Simulation summary

rhombohedral InGa$_3$As$_2$Sb$_2$ in R3m
functional: r²SCAN
lattice constant a: 4.248 Å
lattice constant c: 41.89 Å
density: 5.459 g/cm³
mean distance to the nearest neighbour: 2.551 Å

LiMgLaPd2 in I-4m2, -0.8% uniaxial strain along [100]
functional: OFR2
computed band gap: 0.00 eV

tetragonal BSi$_2$As in I$\bar{4}$2d
functional: r2SCAN+rVV10
remark: doubtful: the gap is so narrow that the bands may be inverted
hole mass (harmonic mean over directions): 0.255 m_e

CsGeO6I in P312
functional: HSE06+BSE
binding energy of the lowest direct exciton: 1.795 eV
refractive index at 589 nm with excitons: 1.812

MgZnNa2F6 in Fm-3m
functional: DD-PBE0
computed smallest direct gap: 11.26 eV

orthorhombic PbCdSn$_2$Se$_4$ in Pmmm
functional: sX-LDA
volume: 25.6 Å³/atom

Ta2MoSi2 in P4/mbm
functional: GGA-PBEsol
remark: without LO-TO splitting
highest zone-center phonon frequency: 476 cm-1

Lu2GaTe in R-3m
functional: HSE
density of states within about 0.2 eV of the Fermi level: 0.291 states/eV per atom
mean Fermi velocity: 7.190 10⁵ m/s

hexagonal Rb$_3$P (trirubidium phosphide) in P6$_3$/mmc
functional: SCAN
formation energy: -0.27 eV/atom

tetragonal GeSi$_2$ in I4$_1$/amd
functional: GFN1-xTB (tight binding)
computed smallest direct gap: 0.162 eV

rhombohedral CdTl$_4$P$_4$S in R3m
functional: HSE
volume: 27.0 Å³/atom

tetragonal Sr$_4$PbTe$_5$ in I4/m
functional: SOGGA11
formation energy: -1.53 eV/atom